DFT results

Task: estimate the PBEsol result for the (001) surface of SrMoF6 (space group Fm-3m) (13.0 Å film).
Answer: density of states within about 0.2 eV of the Fermi energy 0.790 states/eV per atom, DOS spin polarization near E_F 100 % and maximum site-projected spin moment 1.347 μ_B